First-principles data

AsSeBr in P3m1 by r²SCAN+rVV10 → net spin moment 0.00 Bohr magnetons per atom
TiV2O3 in P4/mmm by r2SCAN → incompressibility 226 GPa
YCo5P3 in Cmcm by r2SCAN → ΔH_f -0.70 eV per atom
Cs2PdBr4 in P4/mmm by r2SCAN → theoretical density 3.83 g/cm³, formation energy with respect to competing phases -25 meV per atom, cohesive energy 2.93 eV per atom